Calculated properties

| Formula | Space group | System | Method | Remark | Result | experiment |
|---|---|---|---|---|---|---|
| Sr2HfSnO6 | Fm-3m | - | r2SCAN | - | mean electron mass 0.36 electron masses | - |
| Hf2Zr3CN4 | I4mm | - | PET-OMat-S (machine-learned potential) | without LO-TO splitting | top optical phonon 563 cm⁻¹ | - |
| TiO2 | P3121 | - | HSE06 | - | calculated smallest direct gap 5.085 eV | TiO2 (anatase, I41/amd): smallest direct gap 3.5 eV |
| Ga3N2P | P3m1 | -3% biaxial strain parallel to (0001) | r2SCAN | - | density of states within about 0.4 eV of the Fermi level 0.071 states/eV per atom | - |
| BSc2N3 | P3m1 | - | LDA | - | energy of formation -1.3 eV per atom | - |
| LaScO3 | C2/m | at a pressure of 3 GPa | LDA | doubtful | mean electron mass 2.56 electron masses | - |
| GaAl3As4 | P-3m1 | -2.4% biaxial strain in the (11-20) plane | PET-MAD-S 1.6 (machine-learned potential) | - | energy relative to the unstrained cell 8.813 meV/atom; mean in-plane stress, positive in tension -3.326 GPa | - |
| ordered Na0.5Li0.5Br | P4/mmm | - | LDA | - | lowest optical phonon at the zone centre (negative if imaginary) 57.18 cm⁻¹ | - |
| PbGe2 | P-6m2 | at the lattice parameters of SnGe2 | PBE | - | calculated band gap 0.0 eV | - |
| Sn2Si6C5Ge3 | P3m1 | +3% shear deformation between [1-100] and [0001] | rev-vdW-DF2 | - | density of states within about 0.4 eV of the Fermi level 0.170 states/eV per atom; energy relative to the unstrained cell 0.328 meV/atom; shear stress 0.116 GPa | - |
| InB5N6 | P3m1 | - | MACE-MPA-0 (machine-learned potential) | - | lowest optical phonon at the zone centre (negative if imaginary) 81.28 cm⁻¹ | - |
| Mn3FePd3Ni | Imm2 | under uniaxial strain of +3% in the [100] direction, other dimensions fixed | AM05 | not the ground state | net moment 2.0 μB per atom | - |
| CsGaSeTe | Fmmm | - | PBE | - | density 4.724 g/cm³; mean distance to the nearest neighbour 2.802 Å; lattice constant a 7.075 Å; lattice constant b 12.32 Å; lattice constant c 13.21 Å; mean distance from the Ga site to its 4 nearest neighbours 2.594 Å | - |
| TaNbC2 | R-3m | +2.25% uniaxial strain along [0001] | MACE-MPA-0 (machine-learned potential) | without LO-TO splitting | top optical phonon 654 cm⁻¹ | - |
| HfZrCN | Pmn21 | - | PBE | - | density 9.888 g/cm³; mean distance to the nearest neighbour 2.296 Å | - |
| CrGe2S3 | Immm | +1.2% uniaxial strain along [001] | PBEsol | - | volume 18 Å³ per atom | - |